DFT results

crystal & theory & remark & minimum adsorbate–surface C–Mo distance [Å] & minimum adsorbate–surface O–Mo distance [Å] & minimum adsorbate–surface Si–Mo distance [Å] & minimum adsorbate–surface H–Mo distance [Å] & longest C-C bond length in the adsorbate [Å] & length of the longest C-O bond within the adsorbed species [Å] \\
\hline
SiH$_3$OC(CH$_3$)(CHC(CH$_3$)(O)) on the (111) surface of molybdenum & rev-vdW-DF2 & a lower, chelated state may have been missed & 2.29 & 2.10 & 2.51 & 1.86 & 1.51 & 1.40 \\